Relaxed structures from a DFT study of these cases:
- the reaction Hf(SCH3)3* + Cl* + CH3SH(g) → Hf(SCH3)4* + HCl(g) at a top Hf atom (originally bonded to 4 O and 3 Cl) on chlorinated monoclinic HfO2(-111), with 9.2 Cl per nm²
- the reaction Hf(SCH3)4* → Hf vacancy + Hf(SCH3)4(g) at a top Hf atom (originally bonded to 4 O and 3 Cl) on chlorinated monoclinic HfO2(-111), with 9.2 Cl per nm²
- the reaction Hf* + 4 Cl* → Hf vacancy + HfCl4(g) at a top Hf atom (originally bonded to 4 O and 3 Cl) on chlorinated monoclinic HfO2(-111), with 9.2 Cl per nm²
- the reaction Hf* + 4 Cl* + 4 CH3SH(g) → Hf vacancy + Hf(SCH3)4(g) + 4 HCl(g) at a top Hf atom (originally bonded to 4 O and 3 Cl) on chlorinated monoclinic HfO2(-111), with 9.2 Cl per nm²
- a top Hf atom (originally bonded to 4 O and 3 Cl) carrying 3 SCH3 (the surface has 3 Cl fewer) on chlorinated monoclinic HfO2(-111), with 9.2 Cl per nm²
- a top Hf atom (originally bonded to 4 O and 3 Cl) carrying 4 SCH3 (the surface has 4 Cl fewer) on chlorinated monoclinic HfO2(-111), with 9.2 Cl per nm²

They can include metastable forms and reference structures, such as a clean host or a free molecule. Learned potentials proposed many of the starting structures, and made any amorphous part.

A slab (C4Cl20H12Hf36O60S4), relaxed in r2SCAN+rVV10 with the first 42 atoms held:
136
Lattice="11.8704 0 0 -4.9449 11.0328 0 0 0 30" pbc="T T F"
Cl 4.511 2.11 6
Cl -1.092 5.788 6.001
Cl 5.171 9.465 6
Cl -0.351 2.509 6.469
Cl 5.913 6.187 6.468
Cl 0.31 9.863 6.469
Cl 7.944 3.608 6.684
Cl 2.34 7.286 6.684
Cl -3.265 10.963 6.684
Cl 7.888 0.628 6.99
Cl 2.283 4.305 6.99
Cl -3.322 7.982 6.99
O 10.39 0.469 8.192
Hf 9.594 2.335 8.177
O 4.785 4.146 8.191
Hf 3.989 6.012 8.177
O -0.821 7.824 8.192
Hf -1.616 9.69 8.177
Hf 3.752 2.41 8.281
Hf -1.853 6.087 8.281
Hf 4.413 9.765 8.281
O 4.139 0.48 8.472
O -1.466 4.158 8.473
O 4.799 7.835 8.473
Hf 6.124 0.074 8.667
Hf 0.519 3.752 8.666
Hf 6.784 7.429 8.666
O 1.78 2.051 8.759
O 8.045 5.729 8.76
O 2.44 9.406 8.759
Hf 0.452 0.42 8.874
Hf 6.717 4.098 8.874
Hf 1.112 7.775 8.874
O 5.896 2.092 9.122
O 0.29 5.77 9.121
O 6.556 9.447 9.121
O -0.585 2.196 9.509
O 5.681 5.873 9.509
O 0.076 9.551 9.509
O 8.383 2.891 9.671
O 2.777 6.569 9.671
O -2.828 10.246 9.671
O 3.755 2.942 10.388
O -1.833 6.609 10.386
O 4.436 10.275 10.377
O 6.617 0.204 10.732
O 1.015 3.868 10.749
O 7.299 7.55 10.744
O 0.23 0.287 10.992
O 6.499 3.959 10.996
O 0.88 7.649 10.984
Hf 6.136 9.344 11.24
Hf 5.419 2.061 11.287
Hf -0.154 5.71 11.282
O 4.182 0.419 11.443
O 4.864 7.769 11.433
O -1.404 4.068 11.463
Hf -0.274 2.312 11.633
Hf 0.368 9.668 11.612
Hf 8.533 3.471 11.669
Hf 5.998 5.994 11.696
Hf 2.931 7.181 11.688
Hf -2.684 10.841 11.667
Hf 8.382 0.054 11.91
O 9.677 1.654 11.865
O 4.053 5.392 11.879
O -1.55 9.05 11.851
Hf 2.821 3.778 11.979
Hf -2.786 7.392 11.978
O 1.757 1.846 12.308
O 8.11 5.458 12.254
O 2.397 9.208 12.251
O 7.228 1.892 12.515
O 1.625 5.615 12.498
O -3.984 9.271 12.515
O 4.51 2.889 12.888
O -1.118 6.495 12.887
O 5.132 10.105 12.868
O 6.186 6.434 13.612
O 0.526 10.29 13.626
O -0.164 2.832 13.683
O 8.86 3.495 13.792
O 3.194 7.374 13.769
O -2.374 10.966 13.758
O 2.444 3.777 14.144
O 3.06 10.991 14.075
O -3.229 7.376 14.16
Hf 1.547 1.71 14.409
Hf 7.72 5.381 14.406
Hf 2.171 9.049 14.397
O 0.201 0.083 14.504
Hf 7.719 1.976 14.545
O 6.475 3.709 14.525
O 0.81 7.48 14.494
Hf 2.185 5.811 14.566
Hf -3.478 9.395 14.559
Hf 5.149 10.557 14.775
O -1.507 8.997 14.869
Hf 4.481 3.483 15.007
Hf -1.148 7.03 14.961
O 9.676 1.448 15.061
O 3.476 1.695 15.087
Hf -0.698 10.847 15.117
Hf -1.429 3.397 15.171
O -2.232 5.288 15.206
O 4.124 5.473 15.179
O 3.931 9.044 15.564
Cl 0.311 5.026 16.005
Cl 5.995 1.527 16.258
Hf 4.641 7.173 16.304
S 6.655 8.873 16.352
Cl 0.385 2.194 16.642
Cl 0.976 9.667 16.588
S 6.666 5.672 16.766
Cl -2.517 10.666 16.871
Cl 8.708 3.09 16.996
S 2.3 6.946 17.049
H 5.304 10.786 17.208
Cl 3.827 3.521 17.377
Cl -1.346 7.377 17.372
C 6.216 10.232 17.482
H -4.825 10.92 17.564
H 8.636 5.59 18.086
H 1.796 4.861 18.183
C 7.678 6.081 18.207
H 7.815 7.156 18.288
H 6.001 9.728 18.424
C 1.957 5.889 18.488
H 3.521 9.459 18.576
S 4.935 7.465 18.766
H 1.062 6.304 18.948
H 7.149 5.699 19.077
H 2.825 5.939 19.144
C 3.696 8.685 19.323
H 2.745 8.2 19.539
H 4.077 9.141 20.236

A slab (C4Cl20H12Hf36O60S4), relaxed in r2SCAN+rVV10 with the first 42 atoms held:
136
Lattice="11.8704 0 0 -4.9449 11.0328 0 0 0 30" pbc="T T F"
Cl 4.511 2.11 6
Cl -1.092 5.788 6.001
Cl 5.171 9.465 6
Cl -0.351 2.509 6.469
Cl 5.913 6.187 6.468
Cl 0.31 9.863 6.469
Cl 7.944 3.608 6.684
Cl 2.34 7.286 6.684
Cl -3.265 10.963 6.684
Cl 7.888 0.628 6.99
Cl 2.283 4.305 6.99
Cl -3.322 7.982 6.99
O 10.39 0.469 8.192
Hf 9.594 2.335 8.177
O 4.785 4.146 8.191
Hf 3.989 6.012 8.177
O -0.821 7.824 8.192
Hf -1.616 9.69 8.177
Hf 3.752 2.41 8.281
Hf -1.853 6.087 8.281
Hf 4.413 9.765 8.281
O 4.139 0.48 8.472
O -1.466 4.158 8.473
O 4.799 7.835 8.473
Hf 6.124 0.074 8.667
Hf 0.519 3.752 8.666
Hf 6.784 7.429 8.666
O 1.78 2.051 8.759
O 8.045 5.729 8.76
O 2.44 9.406 8.759
Hf 0.452 0.42 8.874
Hf 6.717 4.098 8.874
Hf 1.112 7.775 8.874
O 5.896 2.092 9.122
O 0.29 5.77 9.121
O 6.556 9.447 9.121
O -0.585 2.196 9.509
O 5.681 5.873 9.509
O 0.076 9.551 9.509
O 8.383 2.891 9.671
O 2.777 6.569 9.671
O -2.828 10.246 9.671
O 3.767 2.948 10.399
O -1.818 6.607 10.372
O 4.405 10.281 10.363
O 6.604 0.205 10.729
O 7.29 7.539 10.737
O 1.027 3.889 10.76
O 0.226 0.291 10.992
O 6.492 3.932 11.01
O 0.881 7.654 10.976
Hf 6.123 9.346 11.233
Hf 5.423 2.05 11.298
Hf -0.145 5.715 11.281
O -1.408 4.062 11.431
O 4.87 7.76 11.435
O 4.167 0.421 11.454
Hf -0.272 2.318 11.623
Hf 0.343 9.677 11.599
Hf 8.545 3.44 11.666
Hf 6.004 5.978 11.698
Hf 2.934 7.22 11.693
Hf -2.702 10.838 11.68
O -1.561 9.045 11.84
Hf 8.386 0.015 11.931
O 9.687 1.642 11.858
O 4.052 5.417 11.908
Hf 2.831 3.793 11.983
Hf -2.791 7.388 11.953
O 8.115 5.441 12.198
O 1.763 1.865 12.296
O 2.322 9.234 12.29
O 1.669 5.677 12.516
O -4.002 9.257 12.479
O 7.241 1.813 12.567
O 5.065 10.079 12.816
O 4.51 2.874 12.907
O -1.142 6.459 12.863
O 6.186 6.316 13.643
O -0.108 2.949 13.651
O 0.439 10.291 13.673
O 8.863 3.51 13.776
O 3.263 7.554 13.841
O -2.444 10.958 13.754
O 2.491 3.821 14.142
O -3.234 7.301 14.098
Hf 7.796 5.311 14.343
O 3.079 10.864 14.29
O 0.182 0.166 14.375
Hf 1.545 1.741 14.391
O 0.731 7.474 14.362
O 6.498 3.657 14.546
Hf 1.961 9.052 14.459
Hf 7.742 1.947 14.59
Hf 2.298 5.871 14.56
Hf -3.674 9.321 14.552
Hf 5.243 10.624 14.743
O -1.636 8.964 14.833
O 9.74 1.524 14.878
Hf -1.187 7.03 14.922
Hf 4.492 3.49 15.011
O 6.308 8.74 15.115
Hf -0.865 10.814 15.12
O 3.411 1.693 15.162
Hf -1.356 3.411 15.153
O -2.16 5.254 15.224
O 4.225 5.503 15.165
Cl 0.486 5.162 16.12
Hf 5.204 7.264 16.093
Cl 5.94 1.492 16.255
S 2.72 7.525 16.53
Cl 0.325 2.19 16.621
S 6.924 5.621 16.725
Cl 0.652 9.64 16.681
Cl -2.941 10.505 16.759
Cl 8.71 2.95 16.942
S 5.017 9.9 17.103
Cl 3.678 3.629 17.349
Cl -1.526 7.394 17.333
H 2.769 10.419 17.867
H 8.923 5.517 17.996
H 0.912 7.32 18.071
C 7.89 5.715 18.248
C 1.994 7.255 18.157
C 3.778 10.534 18.254
H 8.931 0.555 18.427
H 2.305 6.258 18.462
S 5.199 7.435 18.609
H 7.771 6.708 18.674
H 2.398 8.001 18.836
H 7.5 4.947 18.91
H 5.252 4.998 18.905
H 3.895 9.97 19.179
C 5.073 5.867 19.53
H 4.067 5.786 19.943
H 5.785 5.9 20.354

A slab (C4Cl20H12Hf36O60S4), relaxed in r2SCAN+rVV10 with the first 42 atoms held:
136
Lattice="11.8704 0 0 -4.9449 11.0328 0 0 0 30" pbc="T T F"
Cl 4.511 2.11 6
Cl -1.092 5.788 6.001
Cl 5.171 9.465 6
Cl -0.351 2.509 6.469
Cl 5.913 6.187 6.468
Cl 0.31 9.863 6.469
Cl 7.944 3.608 6.684
Cl 2.34 7.286 6.684
Cl -3.265 10.963 6.684
Cl 7.888 0.628 6.99
Cl 2.283 4.305 6.99
Cl -3.322 7.982 6.99
O 10.39 0.469 8.192
Hf 9.594 2.335 8.177
O 4.785 4.146 8.191
Hf 3.989 6.012 8.177
O -0.821 7.824 8.192
Hf -1.616 9.69 8.177
Hf 3.752 2.41 8.281
Hf -1.853 6.087 8.281
Hf 4.413 9.765 8.281
O 4.139 0.48 8.472
O -1.466 4.158 8.473
O 4.799 7.835 8.473
Hf 6.124 0.074 8.667
Hf 0.519 3.752 8.666
Hf 6.784 7.429 8.666
O 1.78 2.051 8.759
O 8.045 5.729 8.76
O 2.44 9.406 8.759
Hf 0.452 0.42 8.874
Hf 6.717 4.098 8.874
Hf 1.112 7.775 8.874
O 5.896 2.092 9.122
O 0.29 5.77 9.121
O 6.556 9.447 9.121
O -0.585 2.196 9.509
O 5.681 5.873 9.509
O 0.076 9.551 9.509
O 8.383 2.891 9.671
O 2.777 6.569 9.671
O -2.828 10.246 9.671
O 3.751 2.942 10.391
O -1.834 6.605 10.385
O 4.438 10.273 10.376
O 6.619 0.201 10.731
O 1.014 3.867 10.747
O 7.297 7.55 10.745
O 0.234 0.291 10.991
O 6.499 3.96 10.996
O 0.88 7.647 10.986
Hf 6.137 9.346 11.237
Hf 5.415 2.068 11.293
Hf -0.153 5.707 11.279
O 4.865 7.771 11.44
O 4.189 0.42 11.454
O -1.406 4.07 11.468
Hf -0.271 2.312 11.633
Hf 0.374 9.67 11.614
Hf 8.532 3.468 11.668
Hf 5.994 5.994 11.694
Hf 2.928 7.175 11.689
Hf -2.68 10.842 11.666
O -1.547 9.051 11.844
Hf 8.383 0.05 11.91
O 9.679 1.654 11.862
O 4.05 5.393 11.864
Hf 2.823 3.781 11.988
Hf -2.789 7.397 11.973
O 1.762 1.847 12.309
O 8.103 5.46 12.257
O 2.402 9.203 12.253
O 7.225 1.885 12.515
O 1.617 5.603 12.508
O -3.979 9.28 12.509
O 4.51 2.91 12.89
O -1.114 6.512 12.884
O 5.145 10.115 12.862
O 6.16 6.409 13.624
O 0.541 10.265 13.64
O -0.153 2.844 13.682
O 8.849 3.482 13.783
O 3.173 7.352 13.759
O -2.353 10.966 13.757
O -3.246 7.382 14.142
O 3.074 10.982 14.071
O 2.437 3.774 14.174
Hf 1.576 1.714 14.408
Hf 7.703 5.364 14.401
Hf 2.19 9.027 14.404
O 0.218 0.093 14.496
Hf 7.723 1.961 14.545
O 6.469 3.677 14.551
Hf 2.153 5.807 14.595
O 0.812 7.452 14.561
Hf -3.469 9.399 14.556
Hf 5.163 10.571 14.768
Hf -1.177 7.022 14.944
O -1.499 8.997 14.855
Hf 4.482 3.497 15.045
O 9.69 1.455 15.06
O 3.521 1.69 15.066
O -2.251 5.282 15.147
Hf -0.684 10.831 15.127
Hf -1.426 3.405 15.156
O 4.092 5.485 15.218
O 3.963 9.053 15.535
Cl 0.214 5.09 16.089
Cl 6.051 1.417 16.271
Hf 4.694 7.228 16.302
S 6.696 8.896 16.382
Cl 0.454 2.267 16.627
Cl 0.995 9.538 16.61
S 6.664 5.681 16.748
H 11.35 0.255 16.849
Cl -2.543 10.709 16.852
Cl 8.719 3.099 16.988
S 2.578 6.41 17.145
Cl -1.712 7.408 17.313
Cl 3.917 3.403 17.424
C 6.16 10.349 17.351
H 5.1 10.251 17.591
H 0.584 7.337 18.107
H 8.534 5.485 18.211
C 7.55 5.928 18.304
H 6.724 10.342 18.281
H 7.623 6.988 18.523
C 1.585 7.12 18.468
S 4.915 7.87 18.706
H 2.074 8.021 18.834
H 6.967 5.412 19.063
H 1.537 6.363 19.249
H 4.16 5.619 19.272
C 4.429 6.518 19.825
H 3.594 6.841 20.445
H 5.279 6.306 20.471

A slab (C4Cl20H12Hf36O60S4), relaxed in r2SCAN+rVV10 with the first 42 atoms held:
136
Lattice="11.8704 0 0 -4.9449 11.0328 0 0 0 30" pbc="T T F"
Cl 4.511 2.11 6
Cl -1.092 5.788 6.001
Cl 5.171 9.465 6
Cl -0.351 2.509 6.469
Cl 5.913 6.187 6.468
Cl 0.31 9.863 6.469
Cl 7.944 3.608 6.684
Cl 2.34 7.286 6.684
Cl -3.265 10.963 6.684
Cl 7.888 0.628 6.99
Cl 2.283 4.305 6.99
Cl -3.322 7.982 6.99
O 10.39 0.469 8.192
Hf 9.594 2.335 8.177
O 4.785 4.146 8.191
Hf 3.989 6.012 8.177
O -0.821 7.824 8.192
Hf -1.616 9.69 8.177
Hf 3.752 2.41 8.281
Hf -1.853 6.087 8.281
Hf 4.413 9.765 8.281
O 4.139 0.48 8.472
O -1.466 4.158 8.473
O 4.799 7.835 8.473
Hf 6.124 0.074 8.667
Hf 0.519 3.752 8.666
Hf 6.784 7.429 8.666
O 1.78 2.051 8.759
O 8.045 5.729 8.76
O 2.44 9.406 8.759
Hf 0.452 0.42 8.874
Hf 6.717 4.098 8.874
Hf 1.112 7.775 8.874
O 5.896 2.092 9.122
O 0.29 5.77 9.121
O 6.556 9.447 9.121
O -0.585 2.196 9.509
O 5.681 5.873 9.509
O 0.076 9.551 9.509
O 8.383 2.891 9.671
O 2.777 6.569 9.671
O -2.828 10.246 9.671
O 3.756 2.941 10.389
O -1.831 6.612 10.383
O 4.434 10.276 10.378
O 6.617 0.204 10.733
O 1.016 3.867 10.746
O 7.298 7.551 10.742
O 0.231 0.289 10.992
O 6.498 3.956 10.996
O 0.881 7.652 10.985
Hf 6.134 9.345 11.239
Hf 5.421 2.062 11.286
Hf -0.153 5.71 11.281
O 4.184 0.42 11.445
O 4.863 7.771 11.433
O -1.403 4.067 11.462
Hf -0.273 2.312 11.633
Hf 0.37 9.669 11.617
Hf 8.535 3.467 11.668
Hf 5.997 5.994 11.693
Hf 2.928 7.183 11.691
Hf -2.683 10.843 11.666
Hf 8.382 0.052 11.915
O 9.679 1.654 11.865
O 4.052 5.394 11.878
O -1.548 9.051 11.854
Hf 2.817 3.782 11.976
Hf -2.787 7.394 11.972
O 8.115 5.456 12.242
O 1.757 1.848 12.309
O 2.396 9.212 12.262
O 7.231 1.887 12.519
O 1.62 5.613 12.497
O -3.983 9.273 12.511
O 4.509 2.896 12.887
O -1.123 6.491 12.884
O 5.134 10.111 12.866
O 6.197 6.438 13.605
O 0.528 10.298 13.634
O -0.158 2.836 13.685
O 8.866 3.496 13.794
O 3.184 7.37 13.762
O -2.372 10.969 13.754
O 2.447 3.781 14.142
O 3.062 10.989 14.09
O -3.223 7.376 14.155
Hf 1.551 1.709 14.411
Hf 7.73 5.377 14.39
Hf 2.177 9.041 14.412
O 0.203 0.08 14.508
O 6.479 3.707 14.497
O 0.801 7.486 14.477
Hf 7.724 1.977 14.551
Hf 2.187 5.809 14.574
Hf -3.475 9.396 14.554
Hf 5.152 10.556 14.773
O -1.506 9.003 14.872
Hf 4.486 3.49 14.988
Hf -1.148 7.034 14.952
O 9.684 1.451 15.055
O 3.484 1.699 15.079
Hf -0.698 10.85 15.12
Hf -1.422 3.401 15.174
O -2.23 5.291 15.216
O 4.144 5.485 15.165
O 3.974 9.026 15.543
Cl 0.312 5.035 16.032
Cl 5.978 1.582 16.276
Hf 4.684 7.155 16.325
S 6.689 8.832 16.356
Cl 0.395 2.212 16.646
Cl 0.984 9.709 16.599
S 6.683 5.611 16.746
Cl -2.573 10.692 16.848
H 11.262 0.16 16.939
Cl 8.732 3.07 17.007
S 2.331 6.98 16.965
Cl 3.694 3.561 17.349
Cl -1.339 7.429 17.363
C 6.162 10.221 17.419
H 5.128 10.063 17.721
H 8.754 5.671 17.907
C 7.756 6.023 18.137
H 7.759 7.096 18.308
H 6.797 10.212 18.302
C 1.814 6.228 18.523
H 0.726 6.253 18.535
H 2.201 5.216 18.606
S 4.945 7.585 18.779
H 7.365 5.497 19.005
H 4.958 5.168 19.12
H 2.214 6.879 19.298
C 4.897 6.047 19.758
H 3.977 6.006 20.336
H 5.739 6.069 20.447

A slab (C4Cl20H12Hf36O60S4), relaxed in r2SCAN+rVV10 with the first 42 atoms held:
136
Lattice="11.8704 0 0 -4.9449 11.0328 0 0 0 30" pbc="T T F"
Cl 4.511 2.11 6
Cl -1.092 5.788 6.001
Cl 5.171 9.465 6
Cl -0.351 2.509 6.469
Cl 5.913 6.187 6.468
Cl 0.31 9.863 6.469
Cl 7.944 3.608 6.684
Cl 2.34 7.286 6.684
Cl -3.265 10.963 6.684
Cl 7.888 0.628 6.99
Cl 2.283 4.305 6.99
Cl -3.322 7.982 6.99
O 10.39 0.469 8.192
Hf 9.594 2.335 8.177
O 4.785 4.146 8.191
Hf 3.989 6.012 8.177
O -0.821 7.824 8.192
Hf -1.616 9.69 8.177
Hf 3.752 2.41 8.281
Hf -1.853 6.087 8.281
Hf 4.413 9.765 8.281
O 4.139 0.48 8.472
O -1.466 4.158 8.473
O 4.799 7.835 8.473
Hf 6.124 0.074 8.667
Hf 0.519 3.752 8.666
Hf 6.784 7.429 8.666
O 1.78 2.051 8.759
O 8.045 5.729 8.76
O 2.44 9.406 8.759
Hf 0.452 0.42 8.874
Hf 6.717 4.098 8.874
Hf 1.112 7.775 8.874
O 5.896 2.092 9.122
O 0.29 5.77 9.121
O 6.556 9.447 9.121
O -0.585 2.196 9.509
O 5.681 5.873 9.509
O 0.076 9.551 9.509
O 8.383 2.891 9.671
O 2.777 6.569 9.671
O -2.828 10.246 9.671
O 3.774 2.92 10.357
O -1.872 6.607 10.394
O 4.44 10.298 10.397
O 0.991 3.85 10.724
O 7.284 7.55 10.745
O 6.635 0.196 10.75
O 0.232 0.284 10.991
O 6.496 3.975 10.973
O 0.888 7.662 11.001
Hf 5.477 2.001 11.227
Hf -0.196 5.717 11.274
Hf 6.103 9.381 11.28
O 4.839 7.764 11.377
O 4.213 0.407 11.471
O -1.434 4.095 11.477
Hf -0.291 2.303 11.616
Hf 5.979 5.986 11.556
Hf 8.506 3.506 11.724
Hf 2.918 7.188 11.711
Hf 0.4 9.661 11.693
Hf -2.663 10.83 11.674
O 9.653 1.712 11.861
Hf 2.782 3.769 11.899
O 4.082 5.361 11.888
O -1.545 9.05 11.873
Hf 8.423 0.077 11.983
Hf -2.779 7.407 12.01
O 1.767 1.823 12.276
O 2.474 9.2 12.291
O 7.916 5.546 12.391
O 1.586 5.57 12.418
O 7.229 1.95 12.511
O -3.954 9.279 12.52
O 4.485 2.821 12.794
O -1.109 6.53 12.901
O 5.187 10.19 12.904
O -0.175 2.787 13.623
O 0.522 10.083 13.682
O 8.846 3.648 13.834
O 3.058 7.203 13.753
O -2.311 10.999 13.822
Cl 5.88 6.977 13.945
O 2.487 3.745 14.013
O 8.052 0.01 14.126
O -3.148 7.36 14.183
Hf 1.506 1.72 14.379
O 6.428 3.91 14.498
Hf 1.837 5.72 14.489
Hf 2.279 9.006 14.454
O 0.244 0.076 14.64
Hf 7.627 2.03 14.636
Hf 7.788 5.423 14.611
Hf -3.403 9.379 14.558
Hf 4.53 3.202 14.717
O 0.859 7.536 14.808
Hf 5.142 10.744 14.934
O 9.708 1.633 15.043
O 0.037 5.105 15.005
O 5.709 1.531 15.088
Hf -1.353 3.573 15.119
Hf -1.105 6.987 15.106
O -1.533 9.035 15.165
Hf -0.615 10.953 15.279
O 3.265 1.758 15.382
O 4.156 8.956 15.44
O -2.349 5.335 15.567
S 3.809 5.34 16.131
Cl 0.439 2.554 16.622
Cl 1.363 10.044 16.574
Cl 7.405 9.068 16.699
Cl 8.162 2.98 16.903
S 6.643 6.005 16.966
Hf 4.848 8.017 17.228
H 3.277 3.254 17.308
Cl -0.791 7.095 17.48
S 4.641 10.58 17.503
Cl -1.621 10.894 17.5
C 3.508 4.28 17.598
H 8.71 5.435 18.018
S 2.659 7.382 18.023
H 4.43 4.32 18.179
H 2.684 4.708 18.16
C 7.922 6.143 18.251
H 8.333 7.147 18.287
H 11.691 0.155 18.526
C 10.64 0.353 18.731
H 10.44 1.422 18.691
H 7.451 5.899 19.2
H 2.507 9.511 19.183
H 1.095 8.457 19.449
C 2.181 8.493 19.383
Cl 5.656 8.133 19.47
H 5.43 10.99 19.709
H 2.637 8.128 20.301

A slab (C4Cl20H12Hf36O60S4), relaxed in r2SCAN+rVV10 with the first 42 atoms held:
136
Lattice="11.8704 0 0 -4.9449 11.0328 0 0 0 30" pbc="T T F"
Cl 4.511 2.11 6
Cl -1.092 5.788 6.001
Cl 5.171 9.465 6
Cl -0.351 2.509 6.469
Cl 5.913 6.187 6.468
Cl 0.31 9.863 6.469
Cl 7.944 3.608 6.684
Cl 2.34 7.286 6.684
Cl -3.265 10.963 6.684
Cl 7.888 0.628 6.99
Cl 2.283 4.305 6.99
Cl -3.322 7.982 6.99
O 10.39 0.469 8.192
Hf 9.594 2.335 8.177
O 4.785 4.146 8.191
Hf 3.989 6.012 8.177
O -0.821 7.824 8.192
Hf -1.616 9.69 8.177
Hf 3.752 2.41 8.281
Hf -1.853 6.087 8.281
Hf 4.413 9.765 8.281
O 4.139 0.48 8.472
O -1.466 4.158 8.473
O 4.799 7.835 8.473
Hf 6.124 0.074 8.667
Hf 0.519 3.752 8.666
Hf 6.784 7.429 8.666
O 1.78 2.051 8.759
O 8.045 5.729 8.76
O 2.44 9.406 8.759
Hf 0.452 0.42 8.874
Hf 6.717 4.098 8.874
Hf 1.112 7.775 8.874
O 5.896 2.092 9.122
O 0.29 5.77 9.121
O 6.556 9.447 9.121
O -0.585 2.196 9.509
O 5.681 5.873 9.509
O 0.076 9.551 9.509
O 8.383 2.891 9.671
O 2.777 6.569 9.671
O -2.828 10.246 9.671
O 3.762 2.941 10.384
O -1.868 6.596 10.386
O 4.439 10.306 10.375
O 1.01 3.841 10.74
O 7.283 7.544 10.727
O 6.618 0.201 10.751
O 0.25 0.299 11
O 6.497 3.98 10.969
O 0.879 7.648 11.001
Hf 5.439 2.02 11.262
Hf -0.17 5.704 11.277
Hf 6.108 9.378 11.263
O 4.846 7.77 11.394
O 4.195 0.395 11.469
O -1.423 4.093 11.47
Hf 5.976 5.985 11.547
Hf -0.271 2.318 11.618
Hf 8.514 3.511 11.703
Hf 2.914 7.174 11.709
Hf 0.39 9.656 11.673
Hf -2.669 10.815 11.693
O 9.662 1.72 11.848
Hf 8.409 0.095 11.936
O 4.092 5.372 11.878
O -1.554 9.033 11.867
Hf 2.835 3.761 11.992
Hf -2.789 7.398 11.982
O 2.466 9.203 12.248
O 1.788 1.83 12.348
O 1.599 5.558 12.443
O 7.898 5.555 12.388
O 7.243 1.965 12.491
O -3.987 9.252 12.516
O 4.488 2.8 12.846
O -1.152 6.492 12.885
O 5.177 10.213 12.862
O -0.15 2.782 13.637
O 3.084 7.224 13.747
O 0.5 10.081 13.667
O 8.857 3.68 13.808
O -2.359 10.897 13.822
Cl 5.866 6.954 13.99
O 8.02 0.01 14.078
O 2.66 3.894 14.205
O -3.153 7.349 14.173
Hf 1.463 1.646 14.411
Hf 2.249 9.009 14.39
O 6.425 3.871 14.5
Hf 1.85 5.779 14.548
Hf 7.608 2.04 14.593
Hf 7.789 5.391 14.588
O 0.771 7.575 14.557
Hf -3.439 9.327 14.591
O 0.207 0.023 14.67
Hf 5.098 10.797 14.837
Hf 4.553 3.129 14.936
O 9.686 1.666 14.955
O 0.041 5.103 14.953
Hf -1.115 6.974 15.03
O 5.739 1.437 15.083
Hf -1.359 3.594 15.12
O 3.237 1.625 15.301
O -1.597 9.008 15.299
Hf -0.607 10.892 15.288
O 4.199 8.998 15.361
O -2.348 5.355 15.562
Cl 0.42 2.54 16.628
Cl 1.4 9.848 16.565
S 3.032 6.553 16.701
Cl 8.269 3.036 16.842
S 6.595 6.121 16.813
Hf 5.031 8.198 17.031
S 7.444 9.326 16.957
Cl 4.517 3.559 17.277
Cl -0.521 6.927 17.395
S 4.552 10.677 17.424
Cl 3.64 0.01 17.614
H -3.135 7.402 17.699
H 1.763 5.008 18.023
C -3.369 8.383 18.09
H -2.461 8.969 18.206
C 2.444 5.821 18.258
H 8.263 5.388 18.388
C 7.182 5.506 18.421
H 11.506 0.342 18.56
H 6.699 4.551 18.606
C 10.437 0.459 18.732
H 10.167 1.513 18.736
H 3.306 5.446 18.8
H 1.925 6.598 18.812
H 7.967 8.305 19.035
H 6.9 6.226 19.183
Cl 4.815 7.934 19.369
H 5.209 11.03 19.676
